Calculated properties

Calculations on carbon disulphide (CS2) in No. 60 (at 1.5 GPa) with EV93 (remark: doubtful) yield an electron band mass of 1.33 m_0. Calculations on ScFeSb in No. 186 with HSE06 (remark: doubtful: it includes the strain energy of another functional's geometry) yield a formation energy of -0.5 eV atom⁻¹. With r2SCAN, we obtain for SrCoCuZn in No. 160 (on the lattice of SrPdCuZn) a theoretical energy gap of 0.0 eV. Calculations on Zr4GeC2Se in No. 187 with PBEsol yield an elastic tensor component C33 of 291.4 GPa, an elastic tensor component C44 of 126.4 GPa, a Poisson's ratio (Voigt–Reuss–Hill average) of 0.228, an aggregate compressional wave velocity VP of 6.544 km/s, a transverse acoustic velocity vT in polycrystalline form of 3.883 km/s and an elastic-constant Debye temperature TD of 507.2 K. Calculations on Zr3Ir2RhAl3 in No. 189 with HSE06 yield an average volume per atom of 17 Å3/atom. Calculations on Pt5Cu in No. 189 (+5.4% shear strain between [0001] and [1-100]) with r2SCAN yield a near-Fermi-level density of states (DOS, window half-width ≈ 0.2 eV) of 1.556 states/eV per atom, a strain energy of 4.874 meV atom⁻¹ and a shear stress of 1.864 GPa. With HSE06, we obtain for KNbO3 in P4mm (+1.8% shear strain between [110] and [001]) (remark: doubtful) a hole eff. mass (directional harmonic avg.) of 1.422 m_0. With PBEsol, we obtain for tetrataenite (NiFe) (+0.75% uniaxial strain along [110]) a minimum optical phonon frequency ω_min at the Γ point (imaginary modes negative) of 210.6 cm^-1.